Computed values

crystal	case	functional	remark	result
bare Ru(0001) slab	surface Ru atom (bonded to 9 Ru, and to Si of the adsorbate; level with the adsorbate-free surface's top heavy atom) beside reacted SiMe2Cl2 (split into C2H6ClSi (on Ru) and Cl (on Ru)), coverage 0.99 × 10¹⁴ cm⁻²	RPBE ΔSCF on r2SCAN+rVV10 geometries	its lab check passed, but had no case like this; other products may be lower	binding energy E_b of the ruthenium 3d5/2 level with respect to the Fermi energy after calibration to one experimental line 279.62 eV; XPS chemical shift of Ru 3d5/2 from the substrate component -0.37 eV
6-atom silver nucleus on α-cristobalite SiO2(101) bearing 4.9 single (non-geminal) silanols per nm²	lowest-energy geometry found, no chemical reaction with the support	PBEsol	the same calculation in r2SCAN+rVV10 missed its lab check; a cluster changed between flat and heaped in this method; the flat form isn't level	energy released per atom when isolated adatoms aggregate into the cluster (positive if exothermic) 1.55 eV; E_(N−1) + E_1 − E_N (adsorbed clusters and isolated adatom) 2.39 eV; E_form per atom (vs. bulk metal) 1.31 eV; per-atom atomization energy of the supported cluster, to free atoms and the bare surface 1.78 eV; reaction energy for dissociation into adsorbed fragments of 4 and 2 atoms 1.80 eV; reaction energy for dissociation into adsorbed fragments of 3 and 3 atoms 2.79 eV
amorphous mixed oxide of indium, gallium and zinc in the atomic proportions 3:1:1	O atom (bonded to 3 In and 1 Zn; 3.04 Å from the defect) at interstitial H (charge -1; as a hydroxyl; nearest metals In at 2.7 Å, In at 2.8 Å, In at 2.9 Å, In at 3.0 Å and Zn at 3.1 Å)	HSE06 on r2SCAN geometries	such values missed their lab check; a learned potential made the glass; metals trap two of the electrons, and in HSE06 such forms are almost never as stable as charge +1; includes a lasting rearrangement of the glass	oxygen-17 quadrupolar coupling C_Q 2.80 MHz
Hf(NMe2)4 adsorbed on chlorinated monoclinic HfO2(-111), with 2.3 terminal Cl and 6.9 bridging Cl per nm²	non-dissociative adsorption, θ = 0.76 nm⁻²	RPA+rSE@PBEsol//r2SCAN+rVV10	not checked against measurements; probably bound too strongly, as single excitations are large	E_slab+ads − E_slab − E_ads,free -0.82 eV
one H substituting for O in amorphous In-Ga-Zn oxide (In:Ga:Zn = 1:2:1)	-	DD-PBE0	a learned potential made the glass; not checked against measurements; some of its traps are shallow in r2SCAN, and may ionise in a larger cell	transition energy E(+1/-1), standard deviation over sites 0.33 eV; transition energy E(+1/-1), standard deviation over sites, after any downhill jump in each charge state 0.29 eV
carbon–rubidium neutral-atom pair in isolation	lowest-lying state found, measured from the free-atom dissociation limit	scalar-relativistic ωB97M-V	not checked against measurements	pair interaction energy at an interatomic distance of 0.4 Å 934.7 eV; pair interaction energy at an interatomic distance of 0.45 Å 677.5 eV; pair interaction energy at an interatomic distance of 0.5 Å 503.9 eV; pair interaction energy at an interatomic distance of 0.6 Å 298.2 eV; pair interaction energy at an interatomic distance of 0.7 Å 186.1 eV; pair interaction energy at an interatomic distance of 0.8 Å 116.6 eV
amorphous InGaZnO4 of low density (5.24 g/cm³)	7 non-hydroxyl O atoms (those within 4 Å of the defect) at interstitial H (charge -1; as a hydroxyl; nearest metals Zn at 2.5 Å, Ga at 2.7 Å, In at 2.9 Å, Ga at 3.3 Å and Ga at 3.6 Å)	r²SCAN	not checked against measurements; a learned potential made the glass; metals trap two of the electrons, and in HSE06 such forms are almost never as stable as charge +1; includes a lasting rearrangement of the glass; without the cell's charged background, about 0.2 eV higher per unit of positive charge	average defect-induced change in the initial-state O 1s binding energy of the same atoms -0.06 eV
hydroxylated α-Al2O3(0001), with 15.3 bridging OH per nm²	reaction O-AlMe(OiPr)* + H2O → O-Al(OH)(OiPr)* + CH4 (co-reactant's ligand exchange; following O-H* + AlMe2(OiPr) → O-AlMe(OiPr)* + CH4; the grafted Al is bonded to one O and one OH of the surface), 1.37 nm² cell	rev-vdW-DF2//r2SCAN+rVV10	r2SCAN+rVV10 missed its lab check on barriers	ΔE‡ (from the adsorbed state) 0.78 eV; transition-state energy relative to the separated reactants 0.01 eV; activation energy of the reverse reaction starting from the adsorbed products 1.70 eV
Si3Ge (P-4m2) with B on 2.08% of the Si sites (7.5×10²⁰ cm⁻³)	ordered alloy, periodic array of neutral dopants, site beside 4 Si, at the undoped r2SCAN lattice, site symmetry -42m, no spin-orbit coupling	r²SCAN	the same calculation in HSE06 missed its lab check; another form is close in energy, and other methods may prefer it	computed change in the gap between the host-like VBM and CBM on doping -0.048 eV
Si–N bond cleavage by HF together with H3O⁺ in the silicon nitride cluster model Si(NH2)3-NHSi(OH)3 in aqueous solution	associative reaction path, 1 M etchant as a preformed complex, 3 added explicit waters	ωB97M-V/C-PCM//B3LYP-D4	this method missed its lab check; in ωB97M-V/SMD it lies below a neighboring minimum, so is no barrier from that side	G_rel of the 3rd TS (H transfer, T = 25 °C, zero at separated reactants) -90.5 kJ/mol; Gibbs free energy of the fourth transition state (H transfer) relative to the separated reactants at 25 °C -97.7 kJ/mol; Gibbs energy of the seventh transition state relative to the separated reactants (H transfer, 25 °C) -135.6 kJ/mol
c-boron nitride	arsenic dopant on a boron site, q = +1, S = 1/2, n_def = 1 × 10²⁰ cm⁻³, no scattering by free electrons or holes	HSE06 (partly with r2SCAN force constants) + T-matrix and Boltzmann transport	the same calculation in r2SCAN missed its lab check on dopants that give free carriers; the defect's scattering is probably a little low; leaves out scattering by the defect's spin or reorientation; from a small supercell, whose images affect the defect strongly	κ_ph at T = 200 K 506 W m⁻¹ K⁻¹; κ_ph at T = 400 K 291 W m⁻¹ K⁻¹; κ_ph at T = 600 K 253 W m⁻¹ K⁻¹
diamond cubic elemental silicon	complex formed by a hydrogen interstitial and a carbon interstitial, charge -1, C1 symmetry, local vibrational mode: the 3rd highest of 6, a bend or wag of H across its bond to C	PBEsol at r2SCAN's lattice	-	harmonic frequency calculated in the 64-atom host supercell with one k-point 886 cm^-1